Simulation summary

r²SCAN predicts that the (112) surface of In8Ir(PF6)7F6 [P-1] has a surface energy of 0.11 J m⁻².